r2SCAN gives orthorhombic AlCu₄Lu (No. 65) a Re(ε) at 633 nm of -12 and an imaginary relative permittivity (2nk) at 633 nm of 7.0.